Relaxed structures from a DFT study of Ti substituting for Al at the Σ3 (111)[1-10] symmetric tilt grain boundary in CsCl-type RuAl

They can include metastable forms and reference structures, such as a clean host or a free molecule. Learned potentials proposed many of the starting structures, and made any amorphous part.

A bicrystal and its third vector (Al55Ru56Ti), relaxed in r2SCAN:
112
Lattice="8.4373 0 0 4.2186 7.3069 0.0001 0 0.0004 24.9814" pbc="T T T"
Al 8.437 1.217 0.001
Al 6.327 4.872 0.001
Al 10.548 4.872 0.001
Ru 2.111 0.001 1.163
Ru 6.326 0.001 1.163
Ru 4.219 3.651 1.163
Ru 8.437 3.654 1.157
Al 2.106 2.438 1.958
Al 6.331 2.438 1.958
Al 4.219 6.089 1.959
Al 8.437 6.086 1.958
Ru 4.219 1.218 2.6
Ru 8.437 1.217 2.609
Ru 6.327 4.872 2.61
Ru 10.548 4.873 2.609
Al 2.109 0 3.757
Al 6.329 0 3.757
Al 4.219 3.655 3.757
Al 8.438 3.654 3.752
Ru 2.109 2.437 4.485
Ru 6.33 2.437 4.485
Ru 4.219 6.09 4.487
Ru 8.438 6.088 4.485
Al 4.219 1.219 5.332
Al 8.438 1.217 5.363
Al 6.327 4.873 5.363
Al 10.548 4.873 5.363
Ru 8.438 3.654 6.239
Ru 2.116 0.004 6.251
Ru 6.323 0.004 6.251
Ru 4.219 3.648 6.251
Al 2.104 2.44 7.112
Al 6.335 2.44 7.113
Al 4.22 6.09 7.116
Al 8.438 6.083 7.112
Ru 4.219 1.219 7.99
Ru 8.438 1.218 7.99
Ru 6.329 4.873 7.99
Ru 10.548 4.873 7.99
Al 8.438 3.655 8.736
Al 4.22 3.66 8.75
Al 6.324 7.305 8.75
Al 10.552 7.306 8.75
Ru 2.102 2.442 9.828
Ru 6.338 2.442 9.828
Ru 8.438 6.08 9.828
Ru 4.22 6.09 9.859
Ti 4.22 1.219 10.512
Al 8.439 1.23 10.523
Al 6.338 4.868 10.524
Al 10.539 4.867 10.523
Ru 4.22 3.689 11.345
Ru 6.3 7.292 11.345
Ru 10.578 7.291 11.345
Ru 8.439 3.655 11.356
Al 2.117 2.433 12.463
Al 6.322 2.434 12.463
Al 4.22 6.091 12.509
Al 8.438 6.098 12.463
Ru 2.116 0.006 13.667
Ru 6.321 0.005 13.667
Ru 4.218 3.648 13.667
Ru 8.437 3.655 13.681
Al 4.219 1.22 14.443
Al 8.437 1.209 14.457
Al 6.319 4.878 14.457
Al 10.555 4.878 14.457
Ru 2.105 2.44 15.089
Ru 6.332 2.44 15.09
Ru 4.218 6.091 15.118
Ru 8.437 6.086 15.089
Al 2.108 0.001 16.257
Al 6.329 0.001 16.257
Al 4.218 3.656 16.257
Al 8.437 3.655 16.262
Ru 4.218 1.219 16.975
Ru 8.437 1.221 16.985
Ru 6.329 4.872 16.985
Ru 10.545 4.872 16.985
Al 2.11 2.437 17.861
Al 6.327 2.436 17.861
Al 4.218 6.091 17.863
Al 8.437 6.092 17.861
Ru 2.11 0.002 18.741
Ru 6.327 0.002 18.742
Ru 4.218 3.654 18.741
Ru 8.437 3.655 18.743
Al 4.219 1.219 19.613
Al 8.437 1.219 19.619
Al 6.328 4.873 19.619
Al 10.547 4.873 19.619
Ru 2.11 2.437 20.495
Ru 6.327 2.437 20.495
Ru 4.218 6.09 20.495
Ru 8.437 6.091 20.495
Al 2.109 0.001 21.229
Al 6.328 0.001 21.229
Al 4.219 3.655 21.229
Al 8.437 3.655 21.228
Ru 4.218 1.219 22.369
Ru 8.437 1.22 22.376
Ru 6.329 4.872 22.376
Ru 10.546 4.872 22.376
Al 2.111 2.436 23.023
Al 6.326 2.436 23.023
Al 4.219 6.09 23.023
Al 8.437 6.092 23.023
Ru 2.108 0 23.824
Ru 6.329 0 23.824
Ru 4.219 3.656 23.824
Ru 8.437 3.654 23.82
Al 4.219 1.218 24.973

A bicrystal and its third vector (Al27Ru28Ti), relaxed in r2SCAN:
56
Lattice="4.2186 0 -0.0001 0 7.3069 0.0012 -0.0004 0.0041 24.9975" pbc="T T T"
Ru 2.11 0.004 1.162
Ru 0.001 3.657 1.157
Al 2.11 2.442 1.953
Al 0.001 6.09 1.956
Ru 0.001 1.22 2.603
Ru 2.11 4.876 2.61
Al 2.11 0.004 3.756
Al 0.001 3.657 3.75
Ru 2.11 2.44 4.481
Ru 0.001 6.09 4.483
Al 0.001 1.22 5.33
Al 2.11 4.876 5.356
Ru 0.001 3.65 6.244
Ru 2.11 0.009 6.26
Al 2.11 2.444 7.102
Al 0.001 6.085 7.105
Ru 0.001 1.22 7.98
Ru 2.11 4.875 7.977
Al 0.001 3.658 8.753
Al 2.11 7.305 8.777
Ru 2.11 2.453 9.78
Ru 0.001 6.076 9.8
Ti 0.001 1.222 10.519
Al 2.11 4.869 10.518
Ru 0.001 3.688 11.372
Ru 2.11 7.279 11.376
Al 2.109 2.434 12.446
Al 0 6.104 12.484
Ru 2.109 0.011 13.699
Ru 0 3.656 13.699
Al -0.001 1.219 14.456
Al 2.109 4.884 14.471
Ru 2.109 2.446 15.095
Ru 4.218 6.094 15.118
Al 2.109 0.007 16.278
Al 4.218 3.663 16.277
Ru 4.218 1.229 16.993
Ru 2.109 4.877 17.002
Al 2.109 2.442 17.875
Al 4.218 6.099 17.875
Ru 2.109 0.008 18.76
Ru -0.001 3.661 18.759
Al -0.001 1.226 19.63
Al 2.109 4.879 19.635
Ru 2.109 2.443 20.511
Ru -0.001 6.097 20.51
Al 2.109 0.008 21.247
Al 4.218 3.662 21.245
Ru -0.001 1.227 22.386
Ru 2.109 4.881 22.389
Al 2.109 2.444 23.04
Al -0.001 6.099 23.04
Ru 2.109 0.009 23.841
Ru -0.001 3.662 23.837
Al 0 1.224 24.991
Al 2.109 4.878 24.995

A bicrystal and its third vector (Al13Ru14Ti), relaxed in r2SCAN:
28
Lattice="4.2186 0 0 2.1093 3.6535 0.0001 0.0001 0.0003 25.0308" pbc="T T T"
Ru 2.108 0.003 1.156
Al 2.108 2.439 1.951
Ru 4.217 1.222 2.612
Al 2.108 0.004 3.753
Ru 2.108 2.439 4.476
Al 4.217 1.222 5.329
Ru 2.108 0.004 6.263
Al 2.108 2.439 7.083
Ru 4.218 1.222 7.973
Al 2.108 0.004 8.796
Ru 2.108 2.44 9.726
Ti 4.218 1.222 10.53
Ru 2.108 0.004 11.411
Al 2.109 2.439 12.471
Ru 2.109 0.003 13.742
Al 4.218 1.22 14.481
Ru 2.109 2.438 15.131
Al 2.109 0.002 16.312
Ru 4.218 1.22 17.025
Al 2.109 2.438 17.902
Ru 2.109 0.002 18.79
Al 4.218 1.22 19.66
Ru 2.109 2.438 20.539
Al 2.109 0.002 21.276
Ru 4.218 1.22 22.417
Al 2.109 2.438 23.069
Ru 2.109 0.002 23.869
Al 4.218 1.221 25.024
